{"formula": "a free-standing (010) film of 4 cation layers cut from polar orthorhombic (Pca21) Hf0.5Zr0.5O2", "case": "polar axis c, Hf and Zr in alternate planes, with 2 H2O taken up on each face per 27 Å² cell", "xc": "HSE06 on r²SCAN+rVV10 geometries", "remark": "not checked against measurements", "E_form from bulk monoclinic P21/c and free molecular H2O at 0 K [meV per cation]": 38.2}
{"formula": "a free-standing (100) film of 8 cation layers cut from polar orthorhombic (Pmn21) HfO2", "case": "indexed on a 3.4 × 5.1 × 3.8 Å cell, with 3 H2O taken up on each face per 39 Å² cell", "xc": "PBEsol on r²SCAN+rVV10 geometries", "remark": "not checked against measurements", "E_form from bulk monoclinic P21/c and free molecular H2O at 0 K [meV per cation]": 71.4, "E(parent bulk) − E(monoclinic P21/c bulk) [meV per cation]": 115.1}
{"formula": "a free-standing (010) film of 6 cation layers cut from non-polar orthorhombic (Pbcn) ZrO2", "case": "indexed on a 5.0 × 5.6 × 5.2 Å cell, with 2 H2O taken up on each face per 26 Å² cell", "xc": "HSE06 on r²SCAN+rVV10 geometries", "remark": "not checked against measurements; the Pbcn crystal isn't quite a minimum; it may have no barrier to the lower form; only metastable", "E_form from bulk monoclinic P21/c and free molecular H2O at 0 K [meV per cation]": 114.7}